DFT results

Q: What does PET-MAD-S 1.6 (machine-learned potential) give for 9R-BaRuO3 (space group R-3m) (+1.6% uniaxial strain along [0001])?
A: The lowest zone-center optical phonon frequency (negative if imaginary) is 50.85 cm^-1.

Q: What does optB88-vdW give for Sr₄GeSI₂ (space group P2/m)?
A: The lowest zone-center optical phonon frequency (negative if imaginary) is 50.43 cm^-1.

Q: What does HSE06 give for LiSeSbS (space group Pm) (in the LiSeAsS lattice)?
A: The lowest zone-center optical phonon frequency (negative if imaginary) is 97.32 cm^-1.

Q: What does r²SCAN give for zinc silicon nitride (space group I4̄2d)?
A: The lowest zone-center optical phonon frequency (negative if imaginary) is 185.1 cm^-1.

Task: estimate the PBEsol result for HfTaAl₂ (space group P4/mmm).
Answer: lowest zone-center optical phonon frequency (negative if imaginary) 161.3 cm^-1

Q: What does rVV10 give for TiPt₂S₃Se₃ (space group P3m1) (-4.5% equibiaxial strain in (0001), other strain components zero)?
A: The lowest zone-center optical phonon frequency (negative if imaginary) is 26.77 cm^-1.

Task: estimate the LDA result for HfCuSn (space group F4̄3m).
Answer: lowest zone-center optical phonon frequency (negative if imaginary) 167.5 cm^-1

Q: What does PET-OMat-S (machine-learned potential) give for Pt₂Al₃ (space group I4/mmm) (in the Co₂Al₃ lattice)?
A: The lowest zone-center optical phonon frequency (negative if imaginary) is 93.16 cm^-1.

Q: What does HSE06 give for TaNbCo6Al4 (space group I4/mmm) (-2.25% biaxial strain in the (001) plane)?
A: The lowest zone-center optical phonon frequency (negative if imaginary) is 96.04 cm^-1.

Task: estimate the PBEsol result for Ag₃CuCl₄ (space group I4̄2m) (biaxially strained by +2.4% in the (100) plane).
Answer: lowest zone-center optical phonon frequency (negative if imaginary) -25.50 cm^-1

Q: What does SevenNet-0 (machine-learned potential) give for CaPtAgGe₂ (space group F222) (in the SrPtAgGe₂ lattice)?
A: The lowest zone-center optical phonon frequency (negative if imaginary) is -44.62 cm^-1.

Task: estimate the SevenNet-l3i5 (machine-learned potential) result for CaYCuS₃ (space group C2/m).
Answer: lowest zone-center optical phonon frequency (negative if imaginary) -28.82 cm^-1